Calculated properties

Crystal & Symmetry & Method & Average second-order on-site IFC of K atoms [N/m] & Average second-order on-site IFC of Sm atoms [N/m] & Average second-order on-site IFC of Mo atoms [N/m] & Average second-order on-site IFC of P atoms [N/m] & Average second-order on-site IFC of O atoms [N/m] \\
\hline
K2SmMoO4(PO4) & Ibca & DFT (r2SCAN) & 34 & 249 & 978 & 1025 & 290 \\